Simulation summary

- In-Ga-O in the amorphous phase (In:Ga at. ratio 2:1), O atom (bonded to 3 In and 1 Ga; 3.32 Å from the defect) at an O vacancy with one H 2.6 Å away (charge -1; as H on metal; the missing O was bonded to 2 In and 1 Ga; the metals nearest to the vacant site are In at 1.4 Å, In at 1.9 Å, Ga at 2.2 Å, In at 3.4 Å and In at 3.4 Å): HSE06 on r²SCAN geometries (remark: such values missed their lab check; a learned potential made the glass; metals trap two of the electrons, and in HSE06 such forms are almost never as stable as charge +1) oxygen-17 quadrupolar coupling C_Q -3.02 MHz
- amorphous-phase Ga2O3, O atom (bonded to 4 Ga; 3.78 Å from the defect) at an O vacancy holding one H (charge -1; as H on metal; the missing O was bonded to 3 Ga; nearest metals Ga at 1.9 Å, Ga at 2.0 Å, Ga at 2.2 Å, Ga at 3.0 Å and Ga at 3.2 Å): HSE06 on r²SCAN geometries (remark: such values missed their lab check; a learned potential made the glass; metals trap two of the electrons) oxygen-17 quadrupolar coupling C_Q -2.94 MHz
- amorphous Ga-Zn oxide (Ga:Zn = 1:1), O atom (bonded to 2 Ga and 1 Zn; 2.84 Å from the defect) at interstitial H (charge -1; as a hydroxyl; nearest metals Zn at 2.2 Å, Zn at 2.4 Å, Ga at 2.5 Å, Ga at 3.0 Å and Ga at 3.0 Å): r²SCAN (remark: such values missed their lab check; a learned potential made the glass; metals trap two of the electrons; includes a lasting rearrangement of the glass) oxygen-17 quadrupolar coupling C_Q 5.66 MHz, quadrupolar asymmetry 0.42
- Ga-Zn-O in the amorphous phase (Ga:Zn at. ratio 5:1), O atom (bonded to 2 Ga and 1 Zn; 3.95 Å from the defect) at interstitial H (charge -1; as H on metal; nearest metals Ga at 1.5 Å, Zn at 2.1 Å, Ga at 2.5 Å, Ga at 2.8 Å and Ga at 2.9 Å): r²SCAN (remark: such values missed their lab check; a learned potential made the glass; usually not the lowest form at this charge) oxygen-17 quadrupolar coupling C_Q 5.73 MHz, quadrupolar asymmetry 0.41
- amorphous In-Ga oxide (In:Ga = 1:1), O atom (bonded to 1 In and 2 Ga; 2.57 Å from the defect) at an O vacancy holding one H (charge -1; as H on metal; the missing O was bonded to 2 In and 2 Ga; nearest metals Ga at 1.9 Å, In at 2.1 Å, In at 2.2 Å, Ga at 2.3 Å and Ga at 3.6 Å): HSE06 on r²SCAN geometries (remark: such values missed their lab check; a learned potential made the glass; metals trap two of the electrons, and in HSE06 such forms are almost never as stable as charge +1) oxygen-17 quadrupolar coupling C_Q 6.32 MHz
- amorphous indium gallium zinc oxide with an atomic ratio of In:Ga:Zn = 10:1:1, O atom (bonded to 3 In and 1 Ga; 3.92 Å from the defect) at interstitial H (charge -1; as a hydroxyl; nearest metals Ga at 2.4 Å, In at 2.6 Å, In at 2.7 Å, In at 2.7 Å and In at 3.2 Å): r²SCAN (remark: such values missed their lab check; a learned potential made the glass; metals trap two of the electrons, and in HSE06 such forms are almost never as stable as charge +1; includes a lasting rearrangement of the glass) oxygen-17 quadrupolar coupling C_Q -2.74 MHz, quadrupolar asymmetry 0.25
- amorphous indium gallium zinc oxide with an atomic ratio of In:Ga:Zn = 2:1:2, O atom (bonded to 2 In and 1 Ga; 2.85 Å from the defect) at interstitial H (charge -1; as a hydroxyl; nearest metals Zn at 2.6 Å, In at 2.6 Å, In at 2.9 Å, In at 2.9 Å and In at 3.0 Å): LAK on r²SCAN geometries (remark: such values missed their lab check; a learned potential made the glass; it may ionize in a larger cell; metals trap two of the electrons, and in HSE06 such forms are almost never as stable as charge +1) oxygen-17 quadrupolar coupling C_Q 4.30 MHz
- In-Zn-O in the amorphous phase (In:Zn at. ratio 1:3), O atom (bonded to 3 In; to 3 In and 1 Zn without the defect; 3.10 Å from the defect) at interstitial H (charge +1; as a hydroxyl; nearest metals Zn at 2.3 Å, In at 2.5 Å, In at 2.5 Å, In at 2.7 Å and In at 2.8 Å): HSE06 on r²SCAN geometries (remark: such values missed their lab check; a learned potential made the glass) oxygen-17 quadrupolar coupling C_Q 5.23 MHz
- In-Zn-O in the amorphous phase (In:Zn at. ratio 2:1), O atom (bonded to 3 In and 1 Zn; 3.20 Å from the defect) at an O vacancy holding two H (charge 0; as two H on metals; the missing O was bonded to 4 In; nearest metals In at 1.7 Å, In at 2.4 Å, In at 2.4 Å, In at 2.8 Å and Zn at 3.7 Å): LAK on r²SCAN geometries (remark: such values missed their lab check; a learned potential made the glass; includes a lasting rearrangement of the glass) oxygen-17 quadrupolar coupling C_Q 1.54 MHz
- In-Zn-O in the amorphous phase (In:Zn at. ratio 5:1), O atom (bonded to 3 In; 3.83 Å from the defect) at an O vacancy holding one H (charge -1; as H on metal; the missing O was bonded to 3 In; nearest metals In at 1.7 Å, In at 1.9 Å, In at 2.3 Å, Zn at 3.0 Å and In at 3.8 Å): r²SCAN (remark: such values missed their lab check; a learned potential made the glass; it may ionize in a larger cell; metals trap two of the electrons, and in HSE06 such forms are almost never as stable as charge +1) oxygen-17 quadrupolar coupling C_Q 2.98 MHz, quadrupolar asymmetry 0.81
- amorphous In-Ga-Zn oxide (In:Ga:Zn = 2:1:1), O atom (neighbours Zn at 2.05 Å (which has 4 O), In at 2.16 Å (5 O), In at 2.16 Å (5 O), In at 2.38 Å (6 O); 2.57 Å from the defect) at an O vacancy holding one H (charge -1; as H on metal; the missing O was bonded to 1 Ga and 2 Zn; nearest metals Zn at 1.6 Å, Ga at 1.6 Å, Zn at 2.6 Å, Zn at 2.7 Å and Zn at 3.4 Å): LAK on r²SCAN geometries (remark: such values missed their lab check; a learned potential made the glass; it may ionize in a larger cell; metals trap two of the electrons, and in HSE06 such forms are almost never as stable as charge +1) oxygen-17 quadrupolar coupling C_Q -1.05 MHz, quadrupolar asymmetry 0.55
- amorphous indium gallium zinc oxide with an atomic ratio of In:Ga:Zn = 5:1:6, O atom (bonded to 1 In and 3 Zn at 1.95 to 2.35 Å), quenched structure 7, no defects: r²SCAN (remark: such values missed their lab check; a learned potential made the glass) oxygen-17 quadrupolar coupling C_Q 3.77 MHz, quadrupolar asymmetry 0.70
- amorphous In-Ga oxide (In:Ga = 1:5), O atom (bonded to 1 In and 2 Ga; 2.60 Å from the defect) at an O vacancy (charge 0; the missing O was bonded to 3 Ga; nearest metals Ga at 1.5 Å, Ga at 1.5 Å, Ga at 3.4 Å, Ga at 3.7 Å and Ga at 3.7 Å): LAK on r²SCAN geometries (remark: such values missed their lab check; a learned potential made the glass; includes a lasting rearrangement of the glass) oxygen-17 quadrupolar coupling C_Q 4.80 MHz
- amorphous indium gallium zinc oxide with an atomic ratio of In:Ga:Zn = 3:1:1, O atom (bonded to 2 In and 1 Ga at 1.84 to 2.18 Å), quenched structure 6, no defects: r²SCAN (remark: such values missed their lab check; a learned potential made the glass) oxygen-17 quadrupolar coupling C_Q 3.77 MHz, quadrupolar asymmetry 0.81
- amorphous In-Ga-Zn oxide (In:Ga:Zn = 3:2:1), O atom (bonded to 3 In and 1 Zn; 3.71 Å from the defect) at interstitial H (charge -1; as a hydroxyl; nearest metals In at 2.6 Å, Ga at 2.6 Å, In at 2.6 Å, In at 2.6 Å and Ga at 2.9 Å): r²SCAN (remark: such values missed their lab check; a learned potential made the glass; it may ionize in a larger cell; metals trap two of the electrons, and in HSE06 such forms are almost never as stable as charge +1) oxygen-17 quadrupolar coupling C_Q -1.18 MHz, quadrupolar asymmetry 0.55
- amorphous In-Ga oxide (In:Ga = 3:1), O atom (bonded to 3 In and 1 Ga at 1.98 to 2.32 Å), defect-free, quenched sample 6: r²SCAN (remark: such values missed their lab check; a learned potential made the glass) oxygen-17 quadrupolar coupling C_Q 3.07 MHz, quadrupolar asymmetry 0.31
- amorphous indium gallium zinc oxide with an atomic ratio of In:Ga:Zn = 2:3:1, O atom (bonded to 2 In and 1 Ga at 1.88 to 2.14 Å), quenched structure 4, no defects: HSE06 on r²SCAN geometries (remark: such values missed their lab check; a learned potential made the glass) oxygen-17 quadrupolar coupling C_Q 6.49 MHz
- amorphous indium gallium zinc oxide with an atomic ratio of In:Ga:Zn = 1:2:1, O atom (bonded to 1 In and 2 Ga; 3.23 Å from the defect) at interstitial H (charge +1; as a hydroxyl; nearest metals Zn at 2.4 Å, Ga at 2.5 Å, In at 2.7 Å, Zn at 2.8 Å and Zn at 2.9 Å): r²SCAN (remark: such values missed their lab check; a learned potential made the glass) oxygen-17 quadrupolar coupling C_Q 4.83 MHz, quadrupolar asymmetry 0.49
- low-density amorphous InGaZnO4 (5.24 g/cm³), O atom (neighbours Ga at 1.85 Å (which has 4 O), In at 2.06 Å (4 O), In at 2.10 Å (4 O); 2.82 Å from the defect) at an O vacancy with one H 3.7 Å away (charge -1; as H on metal; the missing O was bonded to 1 In and 2 Zn; the metals nearest to the vacant site are In at 1.7 Å, Zn at 1.8 Å, Zn at 1.9 Å, Zn at 2.5 Å and Zn at 3.2 Å): LAK on r²SCAN geometries (remark: such values missed their lab check; a learned potential made the glass; metals trap two of the electrons, and in HSE06 such forms are almost never as stable as charge +1) oxygen-17 quadrupolar coupling C_Q 3.95 MHz, quadrupolar asymmetry 0.23
- amorphous Ga-Zn oxide (Ga:Zn = 1:2), O atom (bonded to 1 Ga and 3 Zn; 2.96 Å from the defect) at an O vacancy (charge 0; the missing O was bonded to 1 Ga and 3 Zn; nearest metals Zn at 1.7 Å, Zn at 1.8 Å, Zn at 1.9 Å, Ga at 3.0 Å and Zn at 3.2 Å): HSE06 on r²SCAN geometries (remark: such values missed their lab check; a learned potential made the glass; includes a lasting rearrangement of the glass) oxygen-17 quadrupolar coupling C_Q 4.52 MHz
- amorphous indium gallium zinc oxide with an atomic ratio of In:Ga:Zn = 1:1:4, O atom (bonded to 2 In and 2 Zn; 2.84 Å from the defect) at an O vacancy holding two H (charge +2; as one H on metal and a hydroxyl; the missing O was bonded to 2 In and 2 Zn; nearest metals In at 1.9 Å, Zn at 2.1 Å, Zn at 2.2 Å, Ga at 3.1 Å and In at 3.2 Å): r²SCAN (remark: such values missed their lab check; a learned potential made the glass) oxygen-17 quadrupolar coupling C_Q 2.10 MHz, quadrupolar asymmetry 0.65
- Ga-Zn-O in the amorphous phase (Ga:Zn at. ratio 1:5), O atom (bonded to 3 Zn; 3.91 Å from the defect) at an O vacancy holding one H (charge +1; as H on metal; the missing O was bonded to 1 Ga and 2 Zn; nearest metals Ga at 1.8 Å, Zn at 1.9 Å, Zn at 2.4 Å, Zn at 3.3 Å and Zn at 3.6 Å): r²SCAN (remark: such values missed their lab check; a learned potential made the glass) oxygen-17 quadrupolar coupling C_Q 4.63 MHz, quadrupolar asymmetry 0.39
- amorphous indium gallium zinc oxide with an atomic ratio of In:Ga:Zn = 1:4:1, O atom (bonded to 1 In and 2 Ga; 2.77 Å from the defect) at interstitial H (charge -1; as H on metal; nearest metals Ga at 1.5 Å, Ga at 2.6 Å, Ga at 2.6 Å, In at 2.9 Å and Zn at 3.2 Å): HSE06 on r²SCAN geometries (remark: such values missed their lab check; a learned potential made the glass; usually not the lowest form at this charge; includes a lasting rearrangement of the glass) oxygen-17 quadrupolar coupling C_Q 3.75 MHz
- In-Zn-O in the amorphous phase (In:Zn at. ratio 1:2), O atom (neighbours Zn at 1.99 Å (which has 4 O), Zn at 2.01 Å (4 O), Zn at 2.05 Å (4 O), In at 2.17 Å (5 O); 2.59 Å from the defect) at an O vacancy (charge +2; the missing O was bonded to 1 In and 3 Zn; nearest metals Zn at 1.9 Å, Zn at 2.3 Å, In at 2.3 Å, Zn at 2.6 Å and Zn at 2.9 Å): LAK on r²SCAN geometries (remark: such values missed their lab check; a learned potential made the glass) oxygen-17 quadrupolar coupling C_Q -2.16 MHz, quadrupolar asymmetry 0.81
- amorphous In-Ga-Zn oxide (In:Ga:Zn = 4:1:1), O atom (bonded to 3 In and 1 Ga; 3.80 Å from the defect) at interstitial H (charge +1; as a hydroxyl; nearest metals In at 2.7 Å, Zn at 2.7 Å, Zn at 2.8 Å, In at 2.8 Å and In at 2.9 Å): HSE06 on r²SCAN geometries (remark: such values missed their lab check; a learned potential made the glass) oxygen-17 quadrupolar coupling C_Q -3.03 MHz
- amorphous-phase In2O3, O atom (bonded to 4 In; 2.91 Å from the defect) at an O vacancy holding two H (charge +2; as one H on metal and a hydroxyl; the missing O was bonded to 3 In; nearest metals In at 2.2 Å, In at 2.3 Å, In at 2.4 Å, In at 3.2 Å and In at 3.2 Å): HSE06 on r²SCAN geometries (remark: such values missed their lab check; a learned potential made the glass) oxygen-17 quadrupolar coupling C_Q -1.17 MHz
- amorphous indium gallium zinc oxide with an atomic ratio of In:Ga:Zn = 3:1:2, O atom (bonded to 3 In and 1 Zn; 3.87 Å from the defect) at interstitial H (charge -1; as a hydroxyl; nearest metals Ga at 2.4 Å, Ga at 2.5 Å, In at 2.6 Å, In at 2.7 Å and Zn at 3.2 Å): r²SCAN (remark: such values missed their lab check; a learned potential made the glass; it may ionize in a larger cell; metals trap two of the electrons, and in HSE06 such forms are almost never as stable as charge +1) oxygen-17 quadrupolar coupling C_Q 1.83 MHz, quadrupolar asymmetry 0.32
- amorphous In-Zn oxide (In:Zn = 1:1), O atom (bonded to 2 In and 2 Zn; 3.31 Å from the defect) at an O vacancy (charge 0; the missing O was bonded to 1 In and 2 Zn; nearest metals Zn at 1.4 Å, Zn at 1.7 Å, In at 1.9 Å, Zn at 3.4 Å and Zn at 3.5 Å): LAK on r²SCAN geometries (remark: such values missed their lab check; a learned potential made the glass) oxygen-17 quadrupolar coupling C_Q -1.64 MHz
- amorphous In-Ga-Zn oxide (In:Ga:Zn = 1:3:2), O atom (bonded to 1 In and 2 Ga; 2.90 Å from the defect) at an O vacancy (charge 0; the missing O was bonded to 1 In and 2 Zn; nearest metals Zn at 1.8 Å, In at 1.8 Å, Zn at 1.8 Å, In at 3.4 Å and In at 3.4 Å): HSE06 on r²SCAN geometries (remark: such values missed their lab check; a learned potential made the glass) oxygen-17 quadrupolar coupling C_Q 3.94 MHz
- In-Ga-O in the amorphous phase (In:Ga at. ratio 1:2), O atom (bonded to 2 In and 1 Ga at 1.83 to 2.14 Å), quenched structure 4, no defects: HSE06 on r²SCAN geometries (remark: such values missed their lab check; a learned potential made the glass) oxygen-17 quadrupolar coupling C_Q 6.86 MHz
- amorphous indium gallium zinc oxide with an atomic ratio of In:Ga:Zn = 1:1:2, O atom (bonded to 1 Ga and 2 Zn; 2.97 Å from the defect) at an O vacancy (charge +2; the missing O was bonded to 1 Ga and 2 Zn; nearest metals Zn at 2.4 Å, Zn at 2.5 Å, Ga at 3.0 Å, Zn at 3.1 Å and Ga at 3.3 Å): LAK on r²SCAN geometries (remark: such values missed their lab check; a learned potential made the glass) oxygen-17 quadrupolar coupling C_Q 4.16 MHz
- In-Zn-O in the amorphous phase (In:Zn at. ratio 1:5), O atom (bonded to 2 In and 2 Zn at 2.06 to 2.22 Å), quenched structure 5, no defects: r²SCAN (remark: such values missed their lab check; a learned potential made the glass) oxygen-17 quadrupolar coupling C_Q 3.75 MHz, quadrupolar asymmetry 0.43